Calculated properties

r2SCAN meta-GGA run on hexagonal La2O3 (P-3m1), Ge on La's site next to interstitial H, charge +2 (remark: such values missed their lab check, which had only other elements) finished: initial-state La 3d ΔBE referenced to the defect-free host (1 atom, distance to defect center 4.7 Å, algebraic minimum over 2 nonequivalent sites at that distance) = 0.21 eV, La 3d BE shift vs. defect-free bulk in the initial-state approximation (single atom 4.7 Å from the defect centre, higher-valued of 2 environments at this distance) = 0.36 eV